Simulation summary

Calculations on an extra Ga atom in organosilicate glass (SiCOH) with CH2 as a quarter of its bridges (charge 0, mean over cells' lowest sites) with DD-PBE0 on r²SCAN geometries (remark: not checked against measurements; the glass is a bond-switching model) yield a solution energy (against a free Ga atom) of -0.15 eV.
With PBEsol on r²SCAN geometries, we obtain for an added K atom in a-Nb2O5 (q = +1, E_F = E_g/2 above the VBM, average of the lowest-energy sites of all cells) (remark: not checked against measurements; a learned potential made the glass) a solution energy (against bulk K) of -3.47 eV and a solution energy (against a free K atom) of -4.39 eV.
With optB86b-vdW on r²SCAN geometries, we obtain for Ni substituting for Zr in cubic zirconium(III) nitride (Fm-3m) (remark: not checked against measurements) a solution energy (against bulk Ni and bulk Zr) of 3.96 eV.
Calculations on O trapped at a vacancy of N in TaN (P-62m) (O next to 5 Ta, including the vacancy's formation, O taken from H2O with release of H2, removed N referred to the pure element) with PBEsol on rescaled r²SCAN geometries (remark: not checked against measurements) yield a solution energy (without zero-point energy) of 2.15 eV and a solution energy (with zero-point energy from r2SCAN) of 1.94 eV.
Calculations on Ru substituting for C in trigonal tungsten hemicarbide (P-31m) (energetically preferred site among the inequivalent ones) with RPBE on r²SCAN geometries (remark: not checked against measurements) yield a solution energy (against bulk Ru and diamond) of 4.43 eV.
With r²SCAN+rVV10 on rescaled r²SCAN geometries, we obtain for the H–vacancy complex in hexagonal hafnium metal (P6_3/mmc) (hydrogen uptake from gaseous H2 at a site bordered by 3 Hf, counting the cost of creating the vacancy) (remark: not checked against measurements) a solution energy (without zero-point energy) of 1.72 eV and a solution energy (with zero-point energy from r2SCAN) of 1.79 eV.
Calculations on Cu substituting for vanadium in hexagonal vanadium(III) nitride (P-6m2) with r²SCAN (remark: not checked against measurements) yield a solution energy (against bulk Cu and bulk V) of 4.81 eV.
Calculations on an extra Bi atom in amorphous Si3N4 (charge 0, mean over cells' lowest sites) with HSE06 on r²SCAN geometries (remark: not checked against measurements; a learned potential made the glass; the guest binds to a flaw of the glass in some cells; charge or spin leaves the guest in some cells) yield a solution energy (against a free Bi atom) of 1.72 eV.